| crystal | symmetry | method | mean atomic volume [Å^3/atom] |
|---|---|---|---|
| Cd3Hg2S2Te3 | Imm2 | PBEsol+U | 30 |